Simulation summary

(2×1)-reconstructed Si(100) surface with each dimer atom capped by a single Cl, etch step (*Si)2(*SiCl)SiCl + HCl(g) → (*Si)2SiCl2 + *SiHCl (HCl breaking the Si-Si dimer bond; biaxially strained by +2%), 1.23 nm² cell; r2SCAN+rVV10; Si-Cl distance at the transition state (a bond that the reaction forms) 3.11 Å; Si-H distance at the transition state (a bond that the reaction forms) 1.77 Å; scissile Cl–H bond length in the transition structure 1.79 angstrom; TS bond distance of the Si–Si bond cleaved in the reaction 2.97 angstrom; lower bound on the imaginary frequency of the transition state 746 1/cm
Si0.5Ge0.5(100)(2×1) with one Cl per dimer atom, etch step (*Si)SiCl3 + *Ge-Cl → *Si-*Ge + SiCl4(g) (SiCl4 leaving, with a neighbour's Cl; once the site has reacted with 2 Cl2), 1.22 nm² cell; r2SCAN+rVV10 (remark: includes the strain of a crowded layer; one random arrangement of the alloy); Si-Cl separation at the saddle point (bond formed in the reaction) 2.28 angstrom; Ge-Cl separation at the saddle point (bond broken in the reaction) 2.38 angstrom; Si···Si separation in the transition state, a bond that is broken 3.32 angstrom; lower bound on the imaginary frequency of the transition state 101 1/cm